We ran PBE on In4Al3P7 (R3m) and found that its mean electron mass is 0.11 electron masses.

We ran SevenNet-l3i5+D3(BJ) (machine-learned potential) on LiNbO3-type lithium metatantalate (-1.2% isotropic strain within the (0001) plane) and found that its energy relative to the unstrained cell is 2.158 meV/atom and its mean in-plane stress, positive in tension is -2.742 GPa.

We ran PBE on Li3FeN2 (lithium nitridoferrate(III)) (Ibam) (pressurized to 8 GPa) and found that its net moment is 0.13 μB per atom.

We ran PBEsol on ZrTi3Si4 (Pm) (+1% isotropic strain within the (100) plane) and found that its volume is 15.5 Å³ per atom.